Simulation summary

We ran r²SCAN+rVV10 on BuPO3H2 adsorbed on bare W(110) (coverage 0.67 per nm², intact) (remark: this method missed its lab check; at best metastable, as a reacted form is lower in r2SCAN+rVV10) and found that its adsorption energy (negative if bound) is -1.99 eV. When adsorbed CH3F on the hydroxylated (-111) surface of monoclinic HfO2, with 2.3 terminal and 2.3 bridging OH groups per nm² (not dissociated, surface concentration 0.76E14 cm-2) is calculated with HSE06-D3//r²SCAN+rVV10 (remark: not checked against measurements), the adsorption energy (negative if bound) is -0.70 eV.